Calculated properties

r2SCAN meta-GGA gives Ru segregant at the N-terminated Ir(111)/TiN(111) coincidence interface (Γ = 1/1.02 atoms/nm², 16:13 interface supercell, twisted by 13.9°, TiN lattice strained 0.8% and 0.8%) (remark: not checked against measurements; an idealized interface, with no sites tried inside the TiN) a free-surface segregation energy of a solute from a substitutional site in bulk Ir to the Ir fracture surface (negative if bound) of -1.18 eV.